AlN, Os_Al defect, charge +2, spin 1/2, about Cs symmetry, nucleus: Os with 4 N at 1.87 to 2.01 Å, part of the defect and with the most spin
functional: DFT-HSE06
remark: transition-metal guests' couplings missed their lab check; much of the isotropic part may be the PAW potential's error; the PAW potential made test molecules' isotropic parts too large; the orbital term is left out, and may be large; the isotropic part lacks core polarization; in a test radical the isotropic part was over 25% off the all-electron value
smallest-magnitude principal value of the ¹⁸⁹Os hyperfine tensor: -166 MHz
principal ¹⁸⁹Os hyperfine coupling constant (second largest in magnitude): -173 MHz
largest-magnitude principal value of the ¹⁸⁹Os hyperfine tensor: -386 MHz

rutile TiO₂, Os_Ti defect, charge 0, spin 1, about D2h symmetry, nucleus: Os with 6 O at 1.95 to 2.01 Å, part of the defect and with the most spin
functional: DFT-HSE06
remark: transition-metal guests' couplings missed their lab check; much of the isotropic part may be the PAW potential's error; the PAW potential made test molecules' isotropic parts too large; the orbital term is left out, and may be large; the isotropic part lacks core polarization; in a test radical the isotropic part was over 25% off the all-electron value
smallest-magnitude principal value of the ¹⁸⁹Os hyperfine tensor: -269 MHz
principal ¹⁸⁹Os hyperfine coupling constant (second largest in magnitude): -387 MHz
largest-magnitude principal value of the ¹⁸⁹Os hyperfine tensor: -395 MHz